Calculated properties

## bare Mo(110) slab, C atom (in C8H20N2Si; bonded to 3 H and C; 4.0 Å above the adsorbate-free surface's top heavy atom; one of 2 alike) of reacted SiH2(NEt2)2 (split into C8H21N2Si (on Mo) and H (on Mo)), surface concentration Γ = 0.65 nm⁻²
r²SCAN on r²SCAN+rVV10 geometries results
remark: other products may be lower
Bader charge of C (ground state): 0.00 e
Bader charge of C (with the core hole, counting its charge): -1.11 e
adsorbate's gain of Bader electrons with the core hole (which overstates the charge transfer): 0.41
range of the initial-state C 1s shifts over the like atoms (highest less lowest): 0.32 eV